| formula | case | theory | remark | activation barrier with respect to the separately adsorbed reactants [eV] |
|---|---|---|---|---|
| the reaction CH3C(C)O* + O* → CH2C(C)O* + OH* on Ru(10-15) | - | r2SCAN+rVV10//rev-vdW-DF2 | the same calculation in rev-vdW-DF2 missed its lab check | 1.40 |
| the reaction CH3NC(CH3)NCH* + O* → CH3NC(CH3)NC* + OH* on Ir(111) | - | rev-vdW-DF2 | this method missed its lab check | 1.49 |
| the reaction Rh(acac)2* + O* → Rh(CH3C(O)CHC(CH2)O)(acac)* + OH* on Rh(211) | acac: acetylacetonate | RPBE//rev-vdW-DF2 | the barrier may be too low, as DFT didn't follow the whole path | 1.55 |
| the reaction MoOCl4* + B* → MoOCl3* + BCl* on Mo(321) | - | rev-vdW-DF2 | this method missed its lab check; a much lower path may exist; only an estimate, as no saddle converged; further bonds break past the saddle | 1.67 |
| reaction Cu(Me-amd)* + H* → Cu* + HMe-amd* on Al-terminated θ-CuAl2(001) | HMe-amd: N,N'-dimethylacetamidine, Me-amd: N,N'-dimethylacetamidinate | rev-vdW-DF2 | this method missed its lab check; the surface itself rearranges; only an estimate, as no saddle converged | 1.10 |
| elementary step *H2O + *O → 2 *OH on the Si-terminated (10-12) surface of NbSi2 | - | r2SCAN+rVV10//rev-vdW-DF2 | the same calculation in rev-vdW-DF2 missed its lab check; the surface itself rearranges | 0.17 |